{"formula": "Ga₂AlNAs₂", "sg": "Imm2, no. 44", "xc": "DFT (PBE)", "heat of formation [eV atom⁻¹]": -0.36}
{"formula": "MoSSe", "sg": "P6̄m2, no. 187", "xc": "SevenNet-l3i5 (machine-learned potential)", "remark": "doubtful: it includes the strain energy of another functional's geometry", "heat of formation [eV atom⁻¹]": -0.75}
{"formula": "Cs₂PbSnI₆", "sg": "P4/m, no. 83", "xc": "PET-OMAD-S (machine-learned potential)", "heat of formation [eV atom⁻¹]": -1.12}
{"formula": "Au₃Cu₃Sn₂", "sg": "Amm2, no. 38", "xc": "DFT (PBEsol)", "heat of formation [eV atom⁻¹]": -0.03}
{"formula": "ZnSc₂Se₂Te₂", "sg": "C2, no. 5", "xc": "SevenNet-l3i5 (machine-learned potential)", "heat of formation [eV atom⁻¹]": -1.01}
{"formula": "LaScHf₂O₇", "sg": "C2/c, no. 15", "case": "C2 site ordering, fraction of unlike pairs = 33%", "xc": "revPBE", "remark": "doubtful: it includes the strain energy of another functional's geometry", "heat of formation [eV atom⁻¹]": -3.20}
{"formula": "21R-SiC", "sg": "R3m", "xc": "DFT (PBE)", "remark": "doubtful: it includes the strain energy of another functional's geometry", "heat of formation [eV atom⁻¹]": -0.27, "experiment": "SiC (3C, F-43m): formation enthalpy = -66.9 kJ/mol (300 K)"}
{"formula": "TiSnS₄", "case": "2D sheet", "xc": "DFT (PBEsol)", "heat of formation [eV atom⁻¹]": -0.81}
{"formula": "ordered Na₀.₅Li₂.₅Bi", "sg": "P3m1, no. 156", "xc": "PET-OMat-S+D3(BJ) (machine-learned potential)", "heat of formation [eV atom⁻¹]": -0.50}
{"formula": "CoMnSb", "sg": "I4̄m2, no. 119", "xc": "DFT (PBEsol)", "remark": "not the ground state", "heat of formation [eV atom⁻¹]": -0.02}
{"formula": "Pb₂TiSnO₆", "sg": "Pmm2, no. 25", "xc": "DFT-LDA", "remark": "doubtful: it includes the strain energy of another functional's geometry", "heat of formation [eV atom⁻¹]": -2.05}
{"formula": "PbTiO₃ (lead titanate)", "sg": "R3m, no. 160", "xc": "DFT (PBEsol)", "heat of formation [eV atom⁻¹]": -2.39, "experiment": "PbTiO3 (distorted CaTiO3 type, P4mm): formation enthalpy = -286.5 kcal/mol (298 K)"}